Calculated properties

ordered Y3Al0.5Ga0.5N [Fm-3m] by r²SCAN (remark: without LO-TO splitting) → highest-frequency Γ mode without LO–TO splitting 441 cm⁻¹